| compound | system | theory | bond length from Y to the ligand's O on N [Å] | bond length from Y to the ligand's amine N [Å] | shortest bond length from Y to water [Å] | longest bond length from Y to water [Å] |
|---|---|---|---|---|---|---|
| [Y(NH₂O)(H₂O)₆]2+ (solvent: water) | distorted dodecahedral, singlet, ligand bound by 1 O on N and 1 amine N; ligand, in any protonation state: hydroxylamine | B3LYP-D4/C-PCM with no outer waters | 2.185 | 2.371 | 2.401 | 2.452 |